Calculated properties

Al_Hf in the a-HfO$_{2}$/a-SiO$_{2}$ stack between TiN(001) contacts with 1.7 excess O per nm², 9.3 Å from the electrode's outer plane at interface 1 (with the amorphous HfO2) and 2.9 Å from the boundary between the oxides, in the amorphous HfO2, at a site bonded to 7 O, 8.6×10¹³ per cm²; LAK (remark: one site in one model; includes a wider rearrangement of the stack; not checked against measurements); formation enthalpy at the electrode's Fermi energy, relative to fcc Al and hcp Hf metals 0.08 eV